First-principles data

According to PBE+D3(BJ), ZnHgSeTe (space group P3m1, no. 156) (on the lattice of HgZnSTe) has a calculated electronic band gap of 0.00 eV.
According to r2SCAN meta-GGA, Mo2W3TaN6 (space group P3m1, no. 156) (+1.6% biaxial strain in the (0001) plane, other dimensions held) has a calculated electronic band gap of 0.00 eV.
According to DFT (PBE), tetratantalum hafnium pentacarbide (space group C2/m, no. 12) has a density of states N(E) averaged over approximately EF ± 0.2 eV of 0.268 states/eV per atom.
According to vdW-DF-cx, ScVCl6 (space group P-31m) has a density of states N(E) averaged over approximately EF ± 0.2 eV of 0.740 states/eV per atom, a spin polarization around the Fermi energy of 100 % and a largest on-site spin moment of 1.772 μ_B.
According to r2SCAN meta-GGA, vanadium dioxide (space group Fm-3m, no. 225) has a density of states N(E) averaged over approximately EF ± 0.2 eV of 0.603 states/eV per atom, a Fermi-surface average of vF of 1.505 10⁵ m/s, a spin polarization around the Fermi energy of 100 %, a Voigt–Reuss–Hill shear modulus of 98.42 GPa, a Hill-averaged Young's modulus of 263.6 GPa and a largest on-site spin moment of 0.987 μ_B.
At the MACE-MPA-0 (machine-learned potential) level, TiSnPb2O6 (space group Pmm2, no. 25) shows a softest optical mode frequency at q = 0 (negative if unstable) of 42.05 cm^-1.
According to DFT (PBE), CrBaSb2 (space group I4/mmm, no. 139) (at 6 GPa) has a density of states N(E) averaged over approximately EF ± 0.2 eV of 0.656 states/eV per atom and a largest on-site spin moment of 2.823 μ_B.
At the PET-OMAD-S (machine-learned potential) level, Nb4AsP3 (space group C2, no. 5) (+1% biaxial strain in the (001) plane) shows a strain energy Es of 3.692 meV/atom and a mean in-plane normal stress in the tension-positive convention of 3.617 GPa.
At the RPBE level, orthorhombic iron tetraboride shows a density of states N(E) averaged over approximately EF ± 0.2 eV of 0.346 states/eV per atom.
At the MACE-MPA-0 (machine-learned potential) level, InCu3S3 (space group R-3) shows an atomic volume of 18.1 Å³/atom.
At the DFT-LDA level, Fe3MnGe8 (space group C222, no. 21) (+2% uniaxial strain along [010], other dimensions held) shows a density of states N(E) averaged over approximately EF ± 0.4 eV of 0.589 states/eV per atom, a spin polarization around the Fermi energy of -19.68 %, a largest on-site spin moment of 1.197 μ_B, a strain energy Es of 4.743 meV/atom and a uniaxial stress σ (positive in tension) of 5.581 GPa.
At the DFT (PBE) level, Ta2LiNaO6 (space group R32, no. 155) (remark: doubtful) shows an electron effective mass m* of 0.60 m0.
According to DFT (PBEsol), Al2GaInO6 (space group Cm, no. 8) has a softest optical mode frequency at q = 0 (negative if unstable) of 98.03 cm^-1.
According to PET-MAD-S 1.6 (machine-learned potential), B2AlP2As (space group P3m1, no. 156) (+2.4% uniaxial strain along [0001]) has an atomic volume of 15.3 Å³/atom.
According to DFT (PBEsol), WMn3P2As2 (space group Pm, no. 6) (+3.6% biaxial strain in the (001) plane) has a net magnetic moment μ of 0.73 μB/atom.
According to DFT (PBE), Mg2Zn2Si4P3N5 (space group P1) (-1% uniaxial strain along [100]) has an atomic volume of 13.8 Å³/atom.